Simulation summary

rock-salt MgS (space group Fm-3m), -1.5% uniaxial strain along [001] | HSEsol | theoretical band gap: 3.70 eV
ordered In1.5Al0.5O3 (space group Cm) | PBE+D3 (remark: doubtful: it includes the strain energy of another functional's geometry) | formation energy: -1.84 eV per atom
ordered AlP0.5As0.5 (space group R3m), biaxially strained by -1% in the (0001) plane | PET-MAD-S 1.6 (machine-learned potential) | energy relative to the unstrained cell: 2.326 meV/atom | mean in-plane stress, positive in tension: -1.734 GPa
alpha-PbO2-type SnO2 (space group Pbcn) | GGA-PBE | energy relative to the rutile structure: 18.68 meV/atom
HAlO2, two-dimensional structure, in-plane uniaxial ε = +1.2%, ⊥ shortest lattice translation | GGA-PBEsol | lattice constant a: 2.882 Å | lattice constant b: 3.718 Å | height between the outermost atoms: 5.267 Å | longest distance from O to its first shell of neighbours: 1.965 Å | transverse strain in the plane: -0.257 %
In3BP2As2 (space group Pmm2) | GFN1-xTB (tight binding) | volume: 22.7 Å³ per atom
Ag2ZnGeS4 (space group I-4), biaxially strained by -1.5% in the (001) plane | HSE06@PBE | theoretical smallest direct gap: 2.100 eV [expt.: unstrained Ag2ZnGeS4 (tetragonal, I-42m): band gap = 2.5 eV]
Sr2HfRuO6 (space group C2/m), biaxially strained by -1% in the (001) plane | GGA-PBE | lattice constant a: 9.767 Å | lattice constant b: 5.641 Å | lattice constant c: 5.756 Å | density: 7.036 g/cm³ | mean distance to the nearest neighbour: 2.119 Å | shortest distance from Sr to its first shell of neighbours: 2.578 Å
YInGaP3 (space group C2/m) | PET-OMat-S (machine-learned potential) | bulk modulus: 74 GPa
CuPbAlAs2 (space group Pmmm) | r²SCAN | formation energy: 0.17 eV per atom
HfSi2O6 (space group C222) | GGA-PBE (remark: doubtful: it includes the strain energy of another functional's geometry) | formation energy: -2.93 eV per atom
ordered Cs2Hf0.5Zr0.5I6 (space group R-3m) | GGA-PBEsol | lowest optical phonon at the zone centre (negative if imaginary): 12.86 cm⁻¹